DFT results

## B on C's site with added H near the interface of SiO2 on the polar faces of 4H-SiC, 1.3 Å into the 4H-SiC from interface 1, the Si face, (0001), of 4H-SiC against SiO2
HSE06 results
remark: one site in one model; its depth differs with its charge; this method missed its lab check
isotropic 11B hyperfine splitting constant of the atom bearing the most spin density, in the +1 charge state: 7.8 MHz